First-principles data

Formula & Space group & Case & Theory & Remark & on-site force constant along the stiffest axis (all other atoms fixed) [eV/Å²] & Self-force constant along the middle principal axis with the rest of the lattice frozen [eV/Å²] & Smallest eigenvalue of the on-site force-constant matrix with all other atoms held fixed [eV/Å²] \\
\hline
4H-silicon carbide & P63mc & complex formed by substitutional boron on the silicon site and a fluorine interstitial, 4H polytype, charge 0, Cs symmetry, atom: the defect's F, with 1 C and 1 B as neighbours & r2SCAN & the structure may be metastable in r2SCAN & 34.5 & 7.16 & 2.29 \\